First-principles data

HSE06 on r2SCAN geometries gives a Ga atom (bonded to 4 O; 3.65 Å from the defect) at interstitial H (charge -1; as H on metal; nearest metals In at 1.8 Å, Ga at 2.7 Å, Zn at 2.8 Å, Ga at 3.1 Å and In at 3.3 Å) in InGaZnO4 in a low-density amorphous state at 4.75 g/cm³ (remark: such values missed their lab check; a learned potential made the glass; usually not the lowest form at this charge) a ⁷¹Ga C_Q of 25.8 MHz.